Relaxed structures from a DFT study of the aqueous cleavage of the Ge-H bond of GeH(SiH3)2-H (a cluster model of SiGe) by OH⁻ with N(CH3)4⁺; 3 further explicit waters, its parts already together

They can include metastable forms and fragments. Learned potentials proposed many of the starting structures.

The reactants' complex (4 C, 1 Ge, 27 H, 1 N, 4 O and 2 Si atoms, singlet), relaxed in B3LYP-D4 in a continuum of water:
39
pbc="F F F"
Si 3.458 2.229 0.334
Ge 1.246 2.916 -0.261
Si -0.126 3.167 1.682
H 0.611 1.893 -1.227
O 2.194 -2.226 0.586
C -1.437 -0.9 -1.972
N -2.041 -0.587 -0.637
C -2.618 0.796 -0.663
C -3.124 -1.578 -0.334
C -0.982 -0.668 0.422
O 2.241 -0.77 -1.587
O 0.487 -4.062 -0.132
O 1.501 -0.883 2.715
H 4.088 3.28 1.176
H 3.42 0.967 1.113
H 4.302 2.026 -0.872
H 1.318 4.267 -1.009
H -0.116 1.913 2.478
H -1.531 3.486 1.319
H 0.406 4.266 2.531
H 3.077 -2.602 0.707
H -2.227 -0.859 -2.731
H -0.997 -1.903 -1.93
H -0.662 -0.154 -2.185
H -3.054 1.01 0.319
H -3.389 0.837 -1.442
H -1.811 1.503 -0.885
H -3.548 -1.339 0.648
H -2.684 -2.582 -0.327
H -3.893 -1.502 -1.112
H -1.434 -0.409 1.386
H -0.184 0.038 0.17
H -0.589 -1.69 0.443
H 1.568 -0.086 -1.46
H 2.222 -1.32 -0.732
H 1.164 -3.353 0.143
H 0.1 -3.726 -0.953
H 1.264 0 2.4
H 1.783 -1.393 1.88

The products' complex (4 C, 1 Ge, 27 H, 1 N, 4 O and 2 Si atoms, singlet), relaxed in B3LYP-D4 in a continuum of water:
39
pbc="F F F"
Si 1.707 2.227 -2.083
Ge 2.378 0.031 -1.361
Si 1.145 -1.755 -2.402
H -0.931 0.689 -4.049
O 2.247 -0.095 0.414
C -3.679 0.579 1.012
N -2.307 -0.019 0.951
C -2.401 -1.443 0.491
C -1.68 0.026 2.313
C -1.461 0.76 -0.009
O 1.205 -2.306 1.317
O 1.422 2.025 1.687
O 4.512 -0.428 1.679
H 0.312 2.541 -1.681
H 1.799 2.343 -3.564
H 2.6 3.259 -1.487
H 3.875 -0.146 -1.768
H 1.204 -1.642 -3.885
H -0.282 -1.75 -1.992
H 1.727 -3.072 -2.022
H -1.124 0.677 -3.313
H -3.592 1.616 1.356
H -4.284 -0.008 1.713
H -4.118 0.545 0.008
H -3.017 -2 1.207
H -1.39 -1.861 0.447
H -2.863 -1.456 -0.503
H -2.311 -0.544 3.005
H -1.61 1.073 2.629
H -0.68 -0.42 2.25
H -0.457 0.326 -0.015
H -1.42 1.802 0.328
H -1.912 0.697 -1.006
H 1.775 -3.013 0.984
H 1.611 -1.451 0.95
H 1.746 1.208 1.18
H 2.223 2.54 1.859
H 3.641 -0.307 1.176
H 4.391 -1.246 2.183

An intermediate (4 C, 1 Ge, 27 H, 1 N, 4 O and 2 Si atoms, singlet), relaxed in B3LYP-D4 in a continuum of water:
39
pbc="F F F"
Si 1.053 -3.692 -0.701
Ge -1.191 -3.015 -0.188
Si -2.37 -1.988 -2.01
H -2.393 0.102 0.777
O -1.081 -1.851 1.221
C 1.993 2.509 -1.718
N 0.922 1.806 -0.943
C 1.114 0.323 -1.051
C -0.423 2.176 -1.494
C 0.996 2.209 0.499
O 1.308 -1.186 2.225
O -1.986 1.642 2.65
O 0.453 0.956 3.84
H 1.842 -2.555 -1.237
H 1.013 -4.77 -1.725
H 1.727 -4.215 0.516
H -1.993 -4.235 0.333
H -1.713 -0.728 -2.434
H -3.785 -1.713 -1.655
H -2.351 -2.94 -3.154
H 0.426 -1.454 1.842
H 1.924 2.198 -2.767
H 2.967 2.228 -1.299
H 1.836 3.59 -1.628
H 0.33 -0.171 -0.469
H 1.045 0.037 -2.107
H 2.102 0.07 -0.649
H -1.191 1.652 -0.912
H -0.547 3.262 -1.404
H -0.464 1.871 -2.546
H 0.852 3.294 0.565
H 0.207 1.684 1.047
H 1.981 1.927 0.889
H 1.568 -1.929 2.79
H -1.643 -1.002 1.041
H -2.736 1.511 3.251
H -2.164 1 1.88
H 0.784 0.208 3.294
H -0.412 1.19 3.432
